Computed values

| compound | symmetry | measured | functional | result |
|---|---|---|---|---|
| Sr2NiGa | R3m | - | r2SCAN+rVV10 | density 4.02 g/cm³; energy above competing phases 28 meV/atom; cohesive energy 3.23 eV/atom; states at Fermi level 0.88 per eV per atom |
| Mg₂ScSbO₆ | R3, no. 146 | - | r2SCAN | density 4.68 g/cm³; energy above competing phases 16 meV/atom; cohesive energy 5.44 eV/atom |
| 1T-zirconium(IV) selenide | - | density = 5.47 g/cm³, cohesive energy = 5.09 eV per atom (heats of formation) | r2SCAN+rVV10 | density 5.38 g/cm³; energy above competing phases -127 meV/atom; cohesive energy 5.36 eV/atom |
| KGaTe₂ | I4̄2d, no. 122 | - | r2SCAN+rVV10 | density 4.30 g/cm³; energy above competing phases 51 meV/atom; cohesive energy 3.03 eV/atom |